First-principles data

When a (11-20)-oriented surface of Ga₂AlBAs₄ (R3m) (9.6 Å thick film) is calculated with BEEF-vdW, the IP is 5.22 eV.